Calculated properties

Compound, Case, Theory, Remark, Isotropic ⁶⁷Zn hyperfine coupling [MHz], Principal ⁶⁷Zn hyperfine value (smallest in size) [MHz], Principal ⁶⁷Zn hyperfine value (middle in size) [MHz], Principal ⁶⁷Zn hyperfine value (largest in size) [MHz]
amorphous gallium-zinc oxide (1:5 Ga:Zn), "Zn atom (neighbours O at 1.91, 1.94, 1.97 and 2.02 Å; nearest metal Zn at 2.97 Å; 3.43 Å from the defect) at an O vacancy (charge +1; the missing O was bonded to 2 Ga and 1 Zn; nearest metals Ga at 1.6 Å, Zn at 1.8 Å, Ga at 2.1 Å, Zn at 3.4 Å and Zn at 3.4 Å)", r²SCAN, not checked against measurements; a learned potential made the glass; the isotropic part lacks core polarization; this form is never the stable one in HSE06, -9.4, -9.1, -9.3, -9.7
amorphous indium-zinc oxide (1:5 In:Zn), "Zn atom (neighbours O at 1.92, 1.93, 1.99 and 2.00 Å; H at 2.12 Å; nearest metal Zn at 2.69 Å; 2.12 Å from the defect) at interstitial H (charge 0; as H on metal; nearest metals Zn at 1.7 Å, Zn at 1.8 Å, Zn at 2.1 Å, Zn at 3.0 Å and Zn at 3.1 Å)", r²SCAN, a learned potential made the glass; the structure isn't a minimum in HSE06; the isotropic part lacks core polarization; this form is never the stable one in HSE06, -21.4, -16.0, -20.6, -27.5
"a-InGaZnO4 (low density, 5.24 g/cc)", "Zn atom (neighbours O at 1.84, 1.90 and 1.97 Å; nearest metal Ga at 3.14 Å; 2.07 Å from the defect) at an O vacancy (charge +1; the missing O was bonded to 2 Ga and 1 Zn; nearest metals Ga at 1.8 Å, Zn at 2.1 Å, Ga at 2.7 Å, Zn at 3.1 Å and Zn at 3.6 Å)", LAK on r²SCAN geometries, not checked against measurements; a learned potential made the glass; the isotropic part lacks core polarization; this form is never the stable one in HSE06, -1.9, -5.1, 6.4, -6.8
amorphous gallium-zinc oxide (1:1 Ga:Zn), "Zn atom (neighbours O at 1.93, 1.98, 1.99, 2.30 and 2.37 Å; H at 1.68 Å; nearest metal Zn at 3.00 Å; 1.68 Å from the defect) at interstitial H (charge 0; as H on metal; nearest metals Zn at 1.7 Å, Zn at 2.4 Å, Ga at 2.6 Å, Zn at 2.9 Å and Ga at 3.0 Å)", LAK on r²SCAN geometries, a learned potential made the glass; the isotropic part lacks core polarization; this form is never the stable one in HSE06, -56.9, -34.1, -54.3, -82.3